[GGA-PBEsol] Sr2ZnAsSb [Cmc21] (remark: doubtful: the gap is so narrow that the bands may be crossed or inverted): computed smallest direct gap = 0.659 eV
[rVV10] C₁₀H₆S₂ [P1̄], 0.5 GPa: computed smallest direct gap = 2.273 eV
[HSE] Mg6STe5 [P3m1]: computed smallest direct gap = 2.792 eV, median energy of the optical transitions = 6.054 eV
[GGA-PBEsol] PbZrO₃ [Amm2], shear strain of +3% between the [100] and [010] directions: computed smallest direct gap = 2.803 eV